* amorphous phase of InGaZnO4 (270 K/ps quench), Ga atom (neighbours O at 1.92, 1.93, 2.01, 2.15 and 2.33 Å; H at 1.67 Å; nearest metal Ga at 2.83 Å; 1.67 Å from the defect) at an O vacancy holding one H (charge +1; as H on metal; the missing O was bonded to 1 In, 1 Ga and 2 Zn; nearest metals Ga at 1.9 Å, In at 2.2 Å, Zn at 2.3 Å, Zn at 2.5 Å and Zn at 3.6 Å): LAK ΔSCF on r2SCAN geometries (remark: not checked against measurements; a learned potential made the glass; includes a lasting rearrangement of the glass; without the cell's charged background, about 0.2 eV higher per unit of positive charge) ΔBE(Ga 2p) relative to the Ga mean in the defect-free film -0.09 eV